Computed values

DFT (r2SCAN) predicts that the (100) surface of SrNi2P2 (space group I4/mmm) (15.6 Å film) has a density of states within about 0.2 eV of the Fermi level of 0.619 states/eV per atom.
hybrid DFT (HSE06) predicts that the AuCa<sub>2</sub>Pt (010) surface (space group Amm2, #38) (7.8 Å film) has a density of states within about 0.2 eV of the Fermi level of 0.337 states/eV per atom.
DFT (r2SCAN) gives CoPd<sub>2</sub> (space group Immm, #71) a density of states within about 0.2 eV of the Fermi level of 0.626 states/eV per atom, a mean Fermi velocity of 4.818 10⁵ m/s, a spin polarisation near the Fermi level of -60.54 %, a shear modulus (Hill average) of 59.25 GPa, a Young's modulus (Hill average) of 159.7 GPa and a largest spin moment on one atom of 2.247 μB.
hybrid DFT (HSE06) predicts that the Mo<sub>2</sub>Ta<sub>3</sub>W<sub>2</sub> (010) surface (space group P-1, #2) (17.9 Å film) has a density of states within about 0.2 eV of the Fermi level of 0.569 states/eV per atom.
MS0 predicts that the (11-20) surface of HfTiNbN3 (space group P3m1) (9.3 Å film) has a density of states within about 0.2 eV of the Fermi level of 0.444 states/eV per atom.
DFT (PBEsol) gives the Au<sub>2</sub>Si<sub>2</sub>Yb (100) surface (space group I4/mmm, #139) (4.3 Å film) (remark: doubtful) a density of states within about 0.2 eV of the Fermi level of 1.493 states/eV per atom.
HISS gives the Ru<sub>2</sub>Y<sub>3</sub>Zn (101) surface (space group P4/mmm, #123) (12.9 Å film) a density of states within about 0.2 eV of the Fermi level of 0.461 states/eV per atom.
hybrid DFT (HSE06) predicts that Co<sub>4</sub>Hf<sub>5</sub>Zn (space group P4/mmm, #123) has a density of states within about 0.2 eV of the Fermi level of 0.302 states/eV per atom, a spin polarisation near the Fermi level of 70.14 % and a largest spin moment on one atom of 1.672 μB.